Computed values

Compound & Theory & Remark & Reaction energy (each species adsorbed separately) [eV] \\
\hline
CH$_{2}$CCHC(ads) → CHCCHC(ads) + H(ads) on the Ru(10$\bar{1}$1) surface & optB88-vdW//rev-vdW-DF2 & not checked against measurements & -0.27 \\
MoOI(ads) → MoI(ads) + O(ads) on the Mo(110) surface & rev-vdW-DF2 & this method puts whole depositions too far uphill & -0.11 \\